Simulation summary

| crystal | case | functional | remark | result |
|---|---|---|---|---|
| Pt interstitial in a-Al2O3 | in the +2 charge state, mean over the most stable site of each cell | DFT-r2SCAN | this method missed its lab check; a learned potential made the glass | distance between Pt and the closest atom 2.02 angstrom |
| Mo diffusion along the coincidence interface of Ru(0001) with Si-terminated 3C-SiC(111) | matched at 4:3 surface cells, rotated by 30°, SiC strained by 1.4% and 1.4% | RPBE | the same calculation in r2SCAN missed its lab check; an idealized interface | energy change on segregation from the lowest-energy site in bulk Ru (negative if energetically favourable) -0.37 eV |